Calculated properties

Q: What does transition-state theory on HSE06-D3(BJ)//r2SCAN+rVV10 with a CCSD(T) cluster correction give for the reaction Ge2H6(g) → GeH3* + GeH3* (dissociative adsorption) at two bonded surface atoms (bare Ge and bare Ge) on otherwise H-passivated Si(110) surface (slab model with a 1.25 nm² lateral cell) (remark: r2SCAN+rVV10 missed its lab check on barriers)?
A: The log10 r (r in s⁻¹ per free site), from the gas phase at 1 Torr and 400 °C is -1.4, the log10 r (r in s⁻¹ per free site), from the gas phase at 1 Torr and 600 °C is -0.7, the log10 r (r in s⁻¹ per free site), from the gas phase at 1 Torr and 800 °C is -0.2, the log10 r (r in s⁻¹ per free site), from the gas phase at 1 Torr and 1000 °C is 0.2, the log10 k (s⁻¹) for barrier crossing from the adsorbed state, 400 °C is 6.3 and the log10 k (s⁻¹) for barrier crossing from the adsorbed state, 600 °C is 7.7.

Q: What does transition-state theory on RPBE//r2SCAN+rVV10 give for the etch step (*Si)SiCl3 + HF(g) → *SiH + SiCl3F(g) (HF breaking the last Si-Si back bond) on Si(111) whose top-layer Si atoms each carry one H (periodic surface cell, 1.15 nm² in area) (remark: r2SCAN+rVV10 missed its lab check on barriers)?
A: The log10 r (r in s⁻¹ per free site) from the gas phase at 1 Torr, 25 °C is -27.9, the log10 r (r in s⁻¹ per free site) from the gas phase at 1 Torr, 250 °C is -14.8 and the log10 r (r in s⁻¹ per free site) from the gas phase at 1 Torr, 600 °C is -7.6.

Task: estimate the transition-state theory on ωB97M-V//r2SCAN+rVV10 with a CCSD(T) cluster correction result for the etch step (*O)3Si(OH) + HI(g) → (*O)3SiI + H2O(g) (HI replacing OH) on amorphous SiO2 with 4.1 OH per nm² (at a site where one Si atom starts bonded to O at 1.59, O at 1.61, O at 1.64, O at 1.65 Å, 1.45 nm² cell) (remark: r2SCAN+rVV10 missed its lab check on barriers; a lower path may exist; one patch of a glass that a learned potential made; one site of one small amorphous model; the surface is metastable, as it has a lower form).
Answer: log10 r (r in s⁻¹ per free site) from the gas phase at 1 Torr, 25 °C -23.4, log10 r (r in s⁻¹ per free site) from the gas phase at 1 Torr, 250 °C -12.2, log10 r (r in s⁻¹ per free site) from the gas phase at 1 Torr, 600 °C -6.2, log10 k (k in s⁻¹) at 25 °C, starting from the adsorbed state -17.1, log10 k (k in s⁻¹) at 250 °C, starting from the adsorbed state -4.2 and log10 k (k in s⁻¹) at 600 °C, starting from the adsorbed state 2.7

Task: estimate the transition-state theory on rev-vdW-DF2//r2SCAN+rVV10 result for the etch step (*Ge)3GeH + H2O(g) → (*Ge)3Ge(OH) + H2(g) (H2O replacing H) on slab of Ge(111) whose top-layer atoms are each capped with one H (simulation box with 1.25 nm² in-plane area) (remark: r2SCAN+rVV10 missed its lab check on barriers).
Answer: log₁₀ of the barrier-crossing rate (s⁻¹ per free site) from the gas phase at 25 °C and 1 Torr -21.0, log₁₀ of the barrier-crossing rate (s⁻¹ per free site) from the gas phase at 250 °C and 1 Torr -10.8, log₁₀ of the barrier-crossing rate (s⁻¹ per free site) from the gas phase at 600 °C and 1 Torr -5.2 and log₁₀ of the surface reaction rate constant k (s⁻¹) from the adsorbed state at 25 °C -14.8

Q: What does transition-state theory on r2SCAN+rVV10 give for the etch step (*N)2(*NH)Si(OH) + H2O(g) → (*N)2Si(OH)2···*NH2 (H2O adding across the Si-N back bond (to *NH), with a neighbouring group of the surface as the proton's relay) on β-Si₃N₄(0001) with a mixed termination of 6.0 OH nm⁻² and 6.0 NH nm⁻² (simulation box with 1.50 nm² in-plane area) (remark: this method missed its lab check on barriers; the surface is metastable, as it has a lower form)?
A: The log₁₀ of the barrier-crossing rate (s⁻¹ per free site) from the gas phase at 25 °C and 1 Torr is -18.6, the log₁₀ of the barrier-crossing rate (s⁻¹ per free site) from the gas phase at 250 °C and 1 Torr is -10.2, the log₁₀ of the barrier-crossing rate (s⁻¹ per free site) from the gas phase at 600 °C and 1 Torr is -5.7, the log₁₀ of the surface reaction rate constant k (s⁻¹) from the adsorbed state at 25 °C is -17.8, the log₁₀ of the surface reaction rate constant k (s⁻¹) from the adsorbed state at 250 °C is -5.3 and the log₁₀ of the surface reaction rate constant k (s⁻¹) from the adsorbed state at 600 °C is 1.2.